Relaxed structures from a DFT study of O on P's site at the In core of the 30° Shockley partial in InP (F-43m)

They can include metastable forms and reference structures, such as a clean host or a free molecule. Learned potentials proposed many of the starting structures, and made any amorphous part.

The defect in the dipole's cell (In288OP287, charge +1), relaxed in r2SCAN:
576
Lattice="22.3452 -20.4671 0.9988 21.172 20.4671 -0.9253 0 0 16.707" pbc="T T T"
P 13.006 9.795 -0.406
In 15.435 10.638 -0.275
In 29.933 10.585 -0.313
P 17.902 6.39 -0.228
P 25.196 6.374 -0.176
In 20.322 7.227 -0.194
In 27.615 7.213 -0.226
P 20.289 9.782 -0.207
P 27.529 9.763 -0.243
In 22.701 10.628 -0.203
P 15.465 13.202 -0.246
P 22.702 13.183 -0.162
In 17.892 14.044 -0.172
In 25.107 14.032 -0.198
In 25.223 3.817 -0.137
P 17.965 16.603 -0.076
P 25.133 16.586 -0.113
In 20.389 17.468 -0.055
In 15.859 0.443 0.034
In 22.943 0.414 0.023
P 13.522 -0.482 0.14
In 27.995 -2.982 0.233
In 13.55 -3.037 0.294
P 30.527 -7.223 0.392
P 32.968 -3.73 0.369
In 11.179 -6.572 0.483
In 32.946 -6.314 0.485
P 11.228 -4.058 0.497
P 8.754 -7.331 0.639
In 6.35 -3.013 0.739
In 35.398 -2.899 0.853
P 6.396 -0.449 0.875
In 4.062 0.465 0.996
P 42.96 -0.44 1.103
In 40.566 0.424 1.171
P 4.408 3.001 1.247
P 35.584 -0.35 1.288
In 6.86 3.833 1.306
P 6.92 6.391 1.421
In 35.937 3.894 1.51
P 9.978 -0.641 1.633
P 35.893 6.441 1.591
In 9.36 7.21 1.617
P 11.893 2.923 1.718
P 33.501 3.242 1.71
In 11.796 10.68 1.664
In 14.304 3.829 1.844
P 14.247 6.387 1.763
P 16.655 9.791 1.824
P 31.169 9.765 1.786
In 26.31 10.626 1.841
In 28.821 3.811 1.883
P 21.534 6.376 1.902
P 28.845 6.373 1.888
In 16.673 7.232 1.85
In 23.945 7.222 1.89
In 31.256 7.216 1.875
P 23.906 9.777 1.883
In 19.076 10.634 1.88
P 19.094 13.192 1.92
P 26.308 13.179 1.877
In 21.508 14.044 1.936
P 31.274 -0.423 1.977
P 19.184 2.976 1.953
P 26.428 2.967 1.957
In 21.597 3.821 1.967
P 21.568 16.602 2.03
In 23.979 17.467 2.002
P 24.178 -0.442 2.11
In 12.245 0.412 2.142
In 19.346 0.426 2.133
In 26.578 0.411 2.071
P 16.945 -0.429 2.185
P 19.528 -17.482 2.298
In 21.937 -16.62 2.251
P 21.995 -14.061 2.338
In 24.415 -13.21 2.342
In 21.993 -6.394 2.34
P 21.928 -3.839 2.263
In 17.102 -2.982 2.299
In 24.342 -2.994 2.27
In 33.486 0.748 2.342
In 17.155 -13.188 2.423
P 24.443 -10.651 2.372
P 17.187 -10.641 2.427
In 19.603 -9.796 2.378
In 26.865 -9.803 2.418
P 19.578 -7.241 2.359
P 26.858 -7.242 2.385
In 14.756 -6.406 2.447
P 14.709 -3.851 2.41
P 29.237 -3.824 2.356
In 31.655 -2.931 2.395
In 29.28 -6.386 2.46
In 9.964 -3.105 2.478
P 31.728 -10.681 2.561
In 12.381 -9.807 2.557
P 12.358 -7.268 2.611
P 34.163 -7.209 2.6
In 7.535 -6.444 2.714
In 36.594 -6.38 2.826
P 7.563 -3.894 2.777
In 7.826 0.427 2.806
P 36.649 -3.814 2.92
In 39.104 -3.005 3.018
P 2.976 -0.441 3.104
P 39.359 -0.454 3.24
In 0.587 0.434 3.164
In 36.97 0.38 3.352
P 8.136 2.928 3.378
P 37.094 2.967 3.568
In 10.593 3.727 3.746
P 10.585 6.312 3.728
In 34.579 7.203 3.669
In 32.378 4.183 3.803
O 32.348 6.499 3.78
In 13.003 7.218 3.834
P 13.006 9.792 3.772
In 29.92 10.665 3.829
In 27.549 7.235 3.921
P 27.527 9.789 3.918
In 15.431 10.645 3.9
P 15.453 13.211 3.925
P 15.527 2.972 3.97
P 30.075 3.044 3.961
In 17.954 3.819 4.026
In 25.214 3.817 4.036
P 17.893 6.377 3.951
P 25.155 6.374 3.979
In 20.314 7.223 3.986
P 20.288 9.781 3.97
In 22.701 10.633 3.975
P 22.717 13.192 4.014
In 17.881 14.044 4.01
In 25.125 14.05 3.979
In 30.152 0.429 4.107
P 22.814 2.966 4.062
P 17.944 16.602 4.112
P 25.193 16.611 4.062
In 20.365 17.464 4.127
P 20.578 -0.445 4.207
P 27.758 -0.418 4.197
In 15.66 0.427 4.235
In 22.972 0.413 4.187
P 23.131 -17.475 4.337
In 25.552 -16.613 4.342
In 20.713 -2.999 4.346
In 18.319 -16.632 4.395
P 25.624 -14.055 4.435
In 20.785 -13.207 4.43
P 23.21 -7.239 4.435
In 18.36 -6.415 4.449
P 18.309 -3.857 4.38
P 25.575 -3.833 4.378
In 27.996 -2.972 4.419
P 13.22 -0.436 4.368
P 18.369 -14.067 4.474
In 28.051 -13.208 4.501
P 20.808 -10.648 4.463
P 28.09 -10.645 4.517
In 15.966 -9.848 4.525
In 23.227 -9.797 4.457
P 15.952 -7.287 4.518
In 25.632 -6.393 4.462
P 32.987 -3.718 4.541
In 13.477 -2.986 4.475
P 13.534 -10.72 4.621
In 30.518 -9.792 4.629
P 30.533 -7.216 4.567
In 11.115 -6.357 4.672
In 32.952 -6.306 4.659
P 11.059 -3.77 4.689
P 8.736 -7.259 4.797
In 6.437 -3.006 4.909
In 35.445 -2.942 5.022
P 6.742 -0.446 5
In 4.296 0.424 5.139
In 33.572 0.743 5.128
P 42.88 -0.443 5.293
In 40.49 0.428 5.372
P 4.446 2.98 5.413
P 35.799 -0.428 5.484
In 6.884 3.817 5.463
P 6.931 6.38 5.584
In 35.969 3.892 5.683
P 35.888 6.44 5.711
In 31.24 7.218 5.727
P 33.544 3.22 5.839
In 9.364 7.209 5.786
P 31.164 9.764 5.849
In 11.795 10.679 5.839
P 11.841 2.887 5.926
P 14.232 6.363 5.945
P 28.828 6.378 5.948
In 14.274 3.798 6.033
In 28.805 3.821 6.03
In 16.661 7.221 6.026
P 16.649 9.783 5.996
In 26.308 10.62 6.013
P 19.191 2.975 6.126
P 26.416 2.968 6.128
In 21.602 3.82 6.143
P 21.535 6.375 6.079
In 23.944 7.22 6.069
P 23.904 9.774 6.059
In 19.072 10.628 6.056
P 19.095 13.187 6.092
P 26.3 13.172 6.059
In 21.509 14.044 6.108
P 31.482 -0.35 6.185
P 21.575 16.602 6.195
In 23.985 17.476 6.16
P 16.967 -0.439 6.28
P 24.149 -0.446 6.299
In 19.362 0.424 6.267
In 26.538 0.413 6.272
In 21.922 -16.616 6.429
P 21.924 -3.841 6.448
P 19.51 -17.48 6.475
P 21.988 -14.058 6.512
In 17.15 -13.186 6.545
In 24.407 -13.199 6.519
P 24.443 -10.641 6.547
P 19.574 -7.241 6.542
In 21.989 -6.396 6.519
P 14.71 -3.862 6.533
P 29.267 -3.8 6.529
In 17.102 -2.99 6.454
In 24.337 -2.997 6.451
P 17.185 -10.639 6.611
In 19.602 -9.796 6.553
In 26.868 -9.794 6.596
P 26.869 -7.231 6.561
In 14.761 -6.415 6.604
In 29.293 -6.369 6.635
In 31.689 -2.888 6.568
In 12.102 0.402 6.564
P 31.729 -10.682 6.735
In 12.38 -9.815 6.707
P 12.361 -7.277 6.698
P 34.161 -7.211 6.775
In 7.528 -6.459 6.91
In 9.927 -3.105 6.919
In 36.593 -6.39 7.013
P 7.53 -3.913 7.001
P 36.643 -3.828 7.121
In 39.087 -2.993 7.208
P 3.006 -0.429 7.192
In 7.681 0.445 7.235
In 0.609 0.435 7.28
P 39.306 -0.439 7.461
In 36.915 0.449 7.605
P 8.091 2.965 7.581
P 9.932 -0.633 7.744
P 37.095 3.007 7.766
In 10.561 3.747 7.943
P 10.576 6.326 7.908
P 32.36 6.455 7.887
In 34.764 7.286 7.856
P 13.006 9.794 7.948
In 32.355 3.906 7.973
In 12.999 7.221 8.011
In 29.932 10.582 7.98
P 15.556 2.976 8.142
P 29.994 3 8.127
P 17.9 6.391 8.127
P 25.184 6.373 8.142
In 27.6 7.213 8.073
P 20.288 9.783 8.148
P 27.526 9.763 8.083
In 15.435 10.637 8.078
P 15.465 13.201 8.102
In 30.171 0.451 8.214
P 22.815 2.968 8.242
In 17.969 3.839 8.197
In 25.22 3.817 8.218
In 20.32 7.227 8.163
In 22.7 10.628 8.152
P 22.701 13.183 8.193
In 17.891 14.043 8.183
In 25.106 14.032 8.158
P 25.132 16.587 8.242
P 27.781 -0.436 8.343
P 17.965 16.602 8.278
In 20.389 17.469 8.3
P 20.536 -0.431 8.392
In 15.859 0.442 8.386
In 22.941 0.414 8.375
P 23.136 -17.475 8.502
In 25.56 -16.616 8.5
In 20.703 -2.983 8.523
P 13.522 -0.483 8.492
In 18.327 -16.617 8.58
P 18.346 -14.056 8.629
P 25.626 -14.059 8.599
In 20.769 -13.207 8.599
P 20.807 -10.649 8.636
In 23.225 -9.801 8.634
P 23.211 -7.243 8.61
In 18.365 -6.387 8.629
In 25.631 -6.397 8.636
P 18.295 -3.832 8.559
P 25.576 -3.839 8.551
In 13.55 -3.038 8.646
In 27.996 -2.982 8.588
In 28.056 -13.222 8.667
P 28.089 -10.656 8.69
In 15.985 -9.788 8.71
P 15.956 -7.235 8.701
P 30.528 -7.224 8.743
P 32.976 -3.735 8.72
P 13.575 -10.627 8.801
In 30.516 -9.799 8.803
In 11.179 -6.573 8.84
In 32.948 -6.317 8.835
P 11.228 -4.059 8.847
P 8.753 -7.334 8.954
In 6.349 -3.012 9.097
In 35.416 -2.925 9.205
P 6.395 -0.449 9.232
In 4.061 0.465 9.351
P 42.96 -0.439 9.456
In 40.565 0.425 9.522
P 35.619 -0.391 9.638
P 4.406 3.001 9.601
In 6.858 3.832 9.661
P 6.918 6.389 9.776
In 35.925 3.886 9.876
P 35.965 6.437 9.918
P 9.977 -0.644 9.988
P 33.521 3.127 10.046
In 9.357 7.208 9.971
In 31.148 7.284 10.026
In 11.794 10.676 10.017
P 11.894 2.922 10.072
P 14.249 6.387 10.118
P 31.143 9.824 10.076
In 14.304 3.83 10.198
In 28.822 3.816 10.242
P 28.775 6.377 10.174
In 16.676 7.233 10.207
In 23.963 7.219 10.237
P 16.656 9.792 10.178
P 23.916 9.774 10.233
In 19.078 10.633 10.236
In 26.324 10.617 10.188
P 26.315 13.171 10.225
P 31.261 -0.456 10.331
P 19.186 2.979 10.306
P 26.425 2.965 10.309
In 21.6 3.823 10.32
P 21.547 6.378 10.253
P 19.094 13.192 10.275
In 21.509 14.043 10.293
In 26.571 0.41 10.424
P 21.568 16.601 10.386
In 23.979 17.465 10.358
P 16.947 -0.424 10.537
P 24.172 -0.444 10.461
In 12.245 0.411 10.495
In 19.348 0.429 10.486
P 19.524 -17.48 10.65
In 21.933 -16.619 10.603
P 21.927 -3.838 10.615
In 24.341 -2.995 10.622
P 21.984 -14.06 10.679
In 24.407 -13.213 10.691
P 24.438 -10.654 10.723
In 19.61 -9.791 10.729
P 19.583 -7.237 10.711
P 26.853 -7.25 10.737
In 21.996 -6.392 10.692
P 29.23 -3.84 10.709
In 17.104 -2.977 10.652
In 31.65 -2.955 10.746
In 33.505 0.655 10.686
In 17.196 -13.19 10.751
P 17.201 -10.637 10.781
In 26.861 -9.809 10.769
In 14.756 -6.399 10.803
In 29.276 -6.398 10.812
P 14.71 -3.845 10.762
In 9.965 -3.109 10.831
P 31.725 -10.683 10.914
In 12.383 -9.814 10.923
P 12.361 -7.268 10.964
P 34.162 -7.215 10.952
In 7.547 -6.466 11.057
P 7.568 -3.91 11.125
In 36.597 -6.396 11.181
In 7.827 0.425 11.162
P 36.658 -3.836 11.275
In 39.105 -3.007 11.373
P 2.974 -0.442 11.459
In 0.584 0.435 11.518
P 39.37 -0.457 11.594
In 36.979 0.372 11.708
P 8.135 2.926 11.732
P 37.096 2.959 11.926
In 34.767 7.272 12.02
In 10.593 3.726 12.1
P 10.584 6.311 12.082
P 32.339 6.514 12.147
P 13.005 9.791 12.126
In 32.372 3.984 12.159
In 13.002 7.217 12.188
In 29.932 10.647 12.183
P 15.53 2.975 12.324
P 30.034 2.961 12.314
P 17.904 6.38 12.306
P 25.168 6.375 12.332
In 20.33 7.223 12.342
In 27.57 7.232 12.271
P 20.297 9.78 12.324
P 27.534 9.785 12.272
In 15.431 10.643 12.257
In 22.713 10.627 12.329
P 15.453 13.207 12.286
In 25.135 14.041 12.333
P 22.816 2.97 12.416
In 17.958 3.822 12.38
In 25.217 3.818 12.39
P 22.724 13.187 12.367
In 17.88 14.043 12.365
P 25.197 16.603 12.415
P 27.728 -0.456 12.549
In 22.974 0.418 12.541
In 30.117 0.379 12.458
P 17.942 16.602 12.47
In 20.364 17.464 12.482
P 20.581 -0.437 12.56
In 15.662 0.429 12.589
P 23.126 -17.473 12.69
In 25.549 -16.614 12.696
P 18.318 -3.838 12.733
P 25.561 -3.849 12.731
In 20.721 -2.988 12.699
P 13.222 -0.433 12.722
In 18.316 -16.628 12.75
P 18.381 -14.064 12.827
P 25.615 -14.056 12.787
In 20.791 -13.209 12.783
P 20.81 -10.649 12.816
In 23.225 -9.801 12.81
P 23.206 -7.244 12.789
In 18.381 -6.391 12.802
In 25.626 -6.404 12.815
In 13.477 -2.983 12.829
In 27.98 -2.999 12.771
In 28.044 -13.21 12.854
P 28.086 -10.648 12.87
In 16.005 -9.795 12.88
P 15.977 -7.245 12.872
P 30.53 -7.223 12.921
P 32.988 -3.728 12.895
P 13.606 -10.655 12.976
In 30.515 -9.797 12.983
In 11.118 -6.358 13.025
In 32.951 -6.313 13.012
P 11.06 -3.769 13.043
P 8.742 -7.27 13.15
In 6.445 -3.022 13.262
In 35.455 -2.969 13.376
P 6.743 -0.457 13.354
In 4.298 0.421 13.492
In 33.589 0.65 13.485
P 42.879 -0.442 13.648
In 40.489 0.429 13.73
P 35.836 -0.468 13.841
P 4.446 2.977 13.765
In 6.884 3.817 13.817
P 6.929 6.38 13.937
In 35.952 3.896 14.028
P 35.973 6.444 14.093
In 9.362 7.208 14.139
P 33.564 3.106 14.215
In 11.793 10.679 14.193
P 11.842 2.887 14.28
P 14.235 6.364 14.298
In 31.145 7.297 14.285
P 31.14 9.833 14.27
In 14.275 3.799 14.387
In 28.81 3.82 14.379
P 21.554 6.378 14.439
P 28.772 6.381 14.359
In 16.664 7.221 14.378
In 23.972 7.217 14.434
P 16.652 9.783 14.351
P 23.917 9.771 14.417
In 19.075 10.627 14.408
In 26.324 10.61 14.375
P 19.097 13.186 14.445
P 26.309 13.163 14.417
P 31.466 -0.383 14.532
P 19.195 2.979 14.481
P 26.417 2.965 14.482
In 21.607 3.822 14.498
In 21.512 14.042 14.459
P 21.576 16.601 14.547
In 23.987 17.473 14.511
P 16.97 -0.434 14.634
In 19.365 0.428 14.622
In 26.535 0.41 14.623
P 24.146 -0.448 14.654
P 19.508 -17.478 14.832
In 21.92 -16.615 14.785
P 21.924 -3.839 14.802
In 17.104 -2.985 14.808
In 24.337 -2.998 14.805
P 21.983 -14.057 14.874
In 17.205 -13.186 14.929
In 24.403 -13.201 14.877
P 24.44 -10.644 14.903
In 19.613 -9.79 14.91
P 19.581 -7.236 14.896
P 26.863 -7.238 14.915
In 21.994 -6.394 14.874
P 14.712 -3.854 14.888
P 29.256 -3.817 14.882
In 31.677 -2.909 14.92
In 12.103 0.403 14.918
P 17.203 -10.634 14.964
In 26.865 -9.799 14.951
In 14.762 -6.407 14.957
In 29.288 -6.38 14.989
P 31.727 -10.683 15.089
In 12.383 -9.819 15.053
P 12.364 -7.275 15.052
P 34.158 -7.212 15.132
In 7.541 -6.48 15.272
In 9.928 -3.107 15.273
In 36.591 -6.392 15.375
P 7.536 -3.929 15.359
P 36.638 -3.831 15.491
P 3.006 -0.431 15.545
In 39.082 -2.992 15.563
In 0.61 0.435 15.634
In 7.683 0.444 15.585
P 39.304 -0.438 15.82
P 8.091 2.963 15.933
In 36.913 0.455 15.964
P 9.933 -0.634 16.097
P 37.096 3.012 16.113
In 34.766 7.286 16.185
In 10.561 3.747 16.296
In 32.354 3.911 16.287
P 10.576 6.326 16.26
P 32.363 6.461 16.386
In 12.999 7.222 16.363
P 15.557 2.977 16.496
P 29.997 2.999 16.478
In 30.172 0.449 16.559
P 22.817 2.969 16.598
In 17.97 3.838 16.551
P 20.537 -0.431 16.747
P 27.782 -0.436 16.695
P 23.137 -17.476 16.856
In 18.329 -16.615 16.939
In 25.562 -16.617 16.853
P 18.296 -3.831 16.913
P 25.575 -3.839 16.906
In 20.704 -2.983 16.877
P 18.357 -14.055 17.027
P 25.627 -14.059 16.954
In 20.777 -13.206 16.973
In 28.057 -13.221 17.022
P 28.089 -10.655 17.045
P 20.81 -10.648 16.996
In 23.227 -9.8 16.991
P 23.212 -7.242 16.967
In 18.366 -6.387 16.981
In 25.632 -6.396 16.991
In 15.986 -9.788 17.052
P 15.956 -7.235 17.052
P 13.577 -10.627 17.151
In 30.516 -9.798 17.159
